Task: estimate the DFT (PBEsol) result for Co5PtNi2 (space group I4/mmm).
Answer: DOS near EF (about ±0.4 eV) 1.101 states/eV per atom, near-EF spin polarization -60.98 %, arithmetic mean of the Voigt and Reuss shear moduli 124.8 GPa, VRH Young's modulus 318.9 GPa, Γ-point frequency of the computational cell's topmost phonon branch 299.9 cm-1 and maximum spin magnetic moment on a single atom 1.815 μ_B